When VCrIr3Mn3 (P-6m2) is calculated with r²SCAN, the atomic volume is 12.4 Å^3/atom.
When TiNbSi (P4/nmm) is calculated with PET-OMat-S (machine-learned potential) (remark: doubtful: the cell is unstable against strain in DFT), the shear modulus (VRH average) is 35.15 GPa, the Hill-averaged Young's modulus is 97.82 GPa, the elastic stiffness c11 is 181.2 GPa, the elastic stiffness c12 is 180.4 GPa, the elastic stiffness c13 is 80.57 GPa and the elastic stiffness c33 is 306.0 GPa.
We ran r2SCANh on Ba4SbCl5 (Immm) and found that its calculated band gap is 2.05 eV.
When LaNb2Ru3 (P4/mmm) is calculated with MACE-MPA-0 (machine-learned potential), the highest Gamma-point phonon wavenumber of the calculated cell is 208.1 cm⁻¹.
When SrSc2ZrO6 (P-3m1) is calculated with HSE06, the calculated band gap is 4.79 eV.
When SrCa2Zn (P4mm) is calculated with PBEsol, the lowest ω_opt(Γ) (< 0 if imaginary) is 80.29 cm⁻¹, the phonon-limited resistivity along the c axis at room temperature is 24.50 μΩ·cm and the electronic mean free path ℓ at room temperature is 7.764 nm.
We ran r²SCAN on TaTiGe2Si2 (C2) (constrained to the ZrTiGe2Si2 lattice) and found that its electron-phonon coupling constant λ is 0.458 and its electronic mean free path ℓ at room temperature is 8.752 nm.
We ran PBEsol on Na2CdZnF6 (Fm-3m) and found that its electron effective mass is 0.46 m_0.